Calculated properties

We ran MS-PBEl on Ga substituting for Zn (site 2 of 3) in BaZn5 (Cmcm) (1 in 20) (remark: doubtful: it includes the strain energy of another functional's geometry) and found that its energy of substitution is -0.20 eV.

When TiRuP(10-10) surface (P-62m) (21.5 Å thick film) is calculated with MACE-MPA-0 (machine-learned potential), the γ_surf is 2.09 J/m^2.

We ran AM05 on a neutral In vacancy in PdCu2In (P4/mmm) (32-atom cell, from the pure elements) (remark: doubtful: it includes the strain energy of another functional's geometry) and found that its E_f is 2.08 eV.

We ran PBEsol on WRu5(10-10) surface (P-62m) (4.1 Å thick film) and found that its D(E) averaged from about 0.2 eV below to about 0.2 eV above E_F is 1.283 states/eV per atom.

We ran HSEsol on Pd8Al15Co (F-43m) and found that its D(E) averaged from about 0.4 eV below to about 0.4 eV above E_F is 0.338 states/eV per atom, its spin polarisation near the Fermi level is -0.50 % and its maximum spin magnetic moment on a single atom is 2.124 Bohr magnetons.

We ran HSE06 on the (110) surface of Ti2NbSn (Ama2) (10.7 Å film) and found that its calculated bandgap energy is 0.00 eV.

When a bismuth dopant on a silicon site (next to 2 Co and 2 Ni) in Co3NiSi8 (P4/mmm) (1 of 32 replaced) is calculated with r2SCAN, the lattice parameter a is 3.791 Å, the c is 10.77 Å, the average distance from the impurity site to the 4 nearest atoms is 2.472 Å and the change in average atomic volume is 2.563 %.

When Br substituting for I in Cr2Se2ClI (Pmm2) (1 in 4) is calculated with rVV10, the energy of substitution is -0.43 eV.

We ran HSE12s on A15 Ta3Sn and found that its D(E) averaged from about 0.4 eV below to about 0.4 eV above E_F is 0.828 states/eV per atom.

We ran LDA on IrB3(11-20) surface (P-6m2) (5.8 Å thick film) (remark: doubtful: it includes the strain energy of another functional's geometry) and found that its γ_surf is 2.32 J/m^2.

We ran LDA on a phosphorus dopant on a selenium site (site 1 of 3) in Cu3SbSe4 (Pmn21) (1 of 16 replaced) and found that its D(E) averaged from about 0.4 eV below to about 0.4 eV above E_F is 0.384 states/eV per atom.

We ran r2SCAN on a neutral phosphorus antisite on the indium site (site 2 of 3) in InAlPSb (Pmm2) (calculated in a cell of 24 atoms) and found that its mean outward NN displacement Δr around the defect is -0.099 Å and its largest host-atom relaxation distance is 0.158 Å.